DFT results

trigonal CIPSe (CuInP2Se6) [#163]
functional: SevenNet-0+D3(BJ) (machine-learned potential)
volume: 22.4 Å3/atom

tetragonal ZrHf3O8 [#115]
functional: GGA-PBEsol
length of lattice vector a: 3.561 Å
c-axis length: 10.29 Å
D_calc: 9.611 g/cm3
mean distance to the closest neighbouring atom: 2.062 Å

tetragonal Cd5S3Se2 [#119]
functional: HSE
calculated band gap: 1.86 eV

orthorhombic NiPdGe2 [#31], uniaxial strain ∥ [100]: +1%
functional: GGA-PBE
average DOS within approximately ±0.2 eV of the Fermi level: 0.262 states/eV per atom
E_strain: 0.198 meV atom⁻¹
applied uniaxial stress (σ > 0 for tension): 0.533 GPa

orthorhombic Zn2CaNSb [#47]
functional: LAK
average DOS within approximately ±0.2 eV of the Fermi level: 0.242 states/eV per atom

trigonal NbTa2Ge3 [#164]
functional: GGA-PBEsol
lowest optical phonon frequency at Γ (imaginary shown as negative): 86.15 cm^-1

Mo10Ge3Si3 [Fmm2]
functional: SCAN
average DOS within approximately ±0.4 eV of the Fermi level: 0.582 states/eV per atom

rhombohedral Li2GeWO6 [#148], (10-10) biaxial strain, ε = +3.6%
functional: GW (G₀W₀@PBEsol)
calculated band gap: 3.63 eV

tetragonal Sn2RbCsCl6 [#123]
functional: LDA
remark: doubtful: the gap is so narrow that the bands may be inverted
electron effective mass: 0.07 m0

trigonal Bi3AlGa2 [#164]
functional: GGA-PBEsol
E_f: 0.13 eV per atom

ZrMoTe4 [P-6m2]
functional: rev-vdW-DF2
volume: 27.5 Å3/atom

hexagonal Zn2PF [#187]
functional: r²SCAN
calculated band gap: 0.00 eV

monoclinic NbTaLi2O6 [#5], uniaxial strain ∥ [010]: +2%
functional: GGA-PBEsol
hole effective mass (harmonic mean over directions): 1.469 m0
E_strain: 2.165 meV atom⁻¹
applied uniaxial stress (σ > 0 for tension): 3.299 GPa

trigonal cesium antimony chloride [#150]
functional: LDA
electron effective mass: 0.86 m0

cubic barium chloride, uniaxial strain ∥ [001]: +1.5%
functional: GGA-PBE
static dielectric constant: 8.5
lab value: unstrained BaCl2 (Pnma): static permittivity = 11 (anhydrous)

Hf4Cr2BN [P-3m1]
functional: GGA-PBE
D_calc: 11.07 g/cm3
mean distance to the closest neighbouring atom: 2.447 Å
length of lattice vector a: 3.190 Å
c-axis length: 14.35 Å
⟨d_NN⟩ (Cr site, 12-fold coordination): 3.026 Å

HgGaSSe [R3m]
functional: r²SCAN+D3(BJ)
E_f: -0.22 eV per atom

monoclinic Pt4Si3Ge [#6], (001) biaxial strain, ε = +3%
functional: PET-OMAD-S (machine-learned potential)
E_strain: 20.00 meV atom⁻¹
mean biaxial stress (tension positive): 6.550 GPa

cubic ZnCs4Cl6 [#229], P = 1.5 GPa
functional: PBE0@PBE
calculated minimum direct band gap: 6.213 eV

rhombohedral AlGaN2 [#160]
functional: rev-vdW-DF2
calculated band gap: 2.48 eV

orthorhombic Ti2ZrHfO8 [#21], (100) biaxial strain, ε = -2%
functional: GGA-PBE
remark: doubtful
hole effective mass (harmonic mean over directions): 2.467 m0

cubic SnCuNi2 [#216]
functional: GGA-PBEsol
lowest optical phonon frequency at Γ (imaginary shown as negative): 158.7 cm^-1

rocksalt boron nitride
functional: LDA
remark: doubtful: it includes the strain energy of another functional's geometry
relative energy vs. the P63/mmc polymorph: 1655 meV atom⁻¹

rhombohedral Al2Cu2Rh [#160]
functional: GGA-PBEsol
average DOS within approximately ±0.2 eV of the Fermi level: 0.464 states/eV per atom

B2 AlNi [Pm-3m]
functional: r²SCAN+SOC
calculated band gap: 0.00 eV
lab value: band gap = 0 eV (CsCl structure, metallic, no gap)

orthorhombic PbZn5Eu2 [#63]
functional: PBE+U
magnetization M: 1.83 Bohr magnetons per atom

Sr2ScBiO6 [P4/mmm]
functional: HSE
remark: doubtful: the step to a band edge, which was taken from another method's bands, may not hold here
calculated band gap: 0.41 eV

monoclinic GeSi11 [#8], (001) biaxial strain, ε = +1.2%
functional: GFN1-xTB (tight binding)
hole effective mass (harmonic mean over directions): 0.288 m0
E_strain: 2.856 meV atom⁻¹
mean biaxial stress (tension positive): 1.707 GPa

cubic titanium orthosilicate (TiSiO4) [#216], P = 5 GPa
functional: GGA-PBE
remark: without LO-TO splitting
highest-frequency Γ mode without LO–TO splitting: 1119 cm^-1

rhombohedral Ga2In2Sb3F3 [#146]
functional: PET-MAD-S 1.6 (machine-learned potential)
volume: 22.7 Å3/atom

tetragonal OsZnSrO4 [#107]
functional: GGA-PBEsol
E_f: -1.41 eV per atom

orthorhombic Pd3PtSi4 [#38]
functional: GGA-PBEsol
D_calc: 9.248 g/cm3
mean distance to the closest neighbouring atom: 2.445 Å
length of lattice vector a: 3.348 Å
b-axis lattice constant: 6.770 Å
c-axis length: 9.927 Å
average Pd-site bond length (first coordination sphere): 2.686 Å